Computed values

r²SCAN gives Ca2RhH5 in I4mm an E_form of -0.68 eV/atom.
r²SCAN gives AgBiCr2O8 in I-4 an E_form of -1.54 eV/atom.
r2SCAN+rVV10 predicts that NbV3Se2S6 in Pmm2 has an E_form of -1.04 eV/atom.
r2SCAN+U predicts that Ca2LaTi2O7 in I4/mmm has an E_form of -3.43 eV/atom.